Computed values

reaction Al(C2H5)2(acac)* → Al(C2H5)(acac)* + C2H5* on Al/Rh-terminated RhAl(110), acac: acetylacetonate / RPBE//rev-vdW-DF2 (remark: DFT didn't follow the whole path) / transition-state energy referenced to the vapour-phase reactant: 1.35 eV
reaction Ru(acac)2(CO)2* → Ru(acac)2(CO)* + CO* on Ru(0001) precovered with 7.5 H per nm², 1.59 nm² cell, acac: acetylacetonate / rev-vdW-DF2 (remark: this method missed its lab check on clean surfaces' barriers; any barrier to entering the layer is left out) / transition-state energy referenced to the vapour-phase reactant: -2.39 eV
the reaction NiCp2* → Ni(Cp)* + (Cp)* on Ni/Si-terminated NiSi(111) precovered with 1.9 (Cp) per nm², 1.54 nm² cell / optB88-vdW//rev-vdW-DF2 (remark: the same calculation in rev-vdW-DF2 missed its lab check on clean surfaces' barriers; any barrier to entering the layer is left out; DFT didn't follow the whole path) / transition-state energy referenced to the vapour-phase reactant: -0.33 eV
CH3CH2OH(ads) → CH2CH2OH(ads) + H(ads) on Mo(110) at a Br precoverage of 5.3 nm⁻², 1.12 nm² cell / optB88-vdW//rev-vdW-DF2 (remark: the same calculation in rev-vdW-DF2 missed its lab check on clean surfaces' barriers; any barrier to entering the layer is left out) / transition-state energy referenced to the vapour-phase reactant: 0.24 eV
formation of SiCl3* and H* from SiHCl3* on the Co/Si-terminated CoSi(100) slab with O preadsorbed at an areal density of 7.7 nm⁻², 1.17 nm² cell / optB88-vdW//rev-vdW-DF2 (remark: the same calculation in rev-vdW-DF2 missed its lab check on clean surfaces' barriers; the layer has a lower arrangement that the search missed; the surface itself rearranges; counts from the reactant's rearranged layer; the barrier may be too low, as DFT didn't follow the whole path) / transition-state energy referenced to the vapour-phase reactant: -0.58 eV
reaction RhCl3* → RhCl2* + Cl* on Si-terminated MnP-type RhSi(011) (axes b < a < c) precovered with 3.8 N(CH3)2 per nm², 1.58 nm² cell / RPBE//rev-vdW-DF2 (remark: the layer rearranges into a higher form than its reference, and a lower one may exist) / transition-state energy referenced to the vapour-phase reactant: -1.99 eV / ΔE_a,app (covered − clean), with gas-phase reference states: 0.90 eV
surface reaction O2(ad) → 2 O(ad) on Ir(111) with coadsorbed PF3 (2.9 nm⁻²), 1.03 nm² cell / optB88-vdW//rev-vdW-DF2 (remark: the same calculation in rev-vdW-DF2 missed its lab check on clean surfaces' barriers; any barrier to entering the layer is left out) / transition-state energy referenced to the vapour-phase reactant: -1.48 eV
AlHF2(a) → AlF2(a) + H(a) on IrAl(110)-Al/Ir / rev-vdW-DF2 (remark: this method missed its lab check) / transition-state energy referenced to the vapour-phase reactant: -2.85 eV